| Crystal | System | Method | Remark | Deviation of the cation interplanar spacing d_1,2 from its bulk value (planes indexed from the surface, averaged over the two film surfaces) [%] | Deviation of the cation interplanar spacing d_2,3 from its bulk value (planes indexed from the surface, averaged over the two film surfaces) [%] | Deviation of the cation interplanar spacing d_3,4 from its bulk value (planes indexed from the surface, averaged over the two film surfaces) [%] | Deviation of the cation interplanar spacing d_4,5 from its bulk value (planes indexed from the surface, averaged over the two film surfaces) [%] | Deviation of the cation interplanar spacing d_5,6 from its bulk value (planes indexed from the surface, averaged over the two film surfaces) [%] | Deviation of the cation interplanar spacing d_6,7 from its bulk value (planes indexed from the surface, averaged over the two film surfaces) [%] |
|---|---|---|---|---|---|---|---|---|---|
| freestanding (112)-oriented tetragonal ZrO2 (P42/nmc) thin film with a thickness of 16 cation layers | Miller indices referred to a 3.6 × 3.6 × 5.2 Å cell, clean surface | r2SCAN+rVV10 | this method missed its lab check | -16.1 | 9.8 | -1.6 | 0.4 | 0.1 | 0.0 |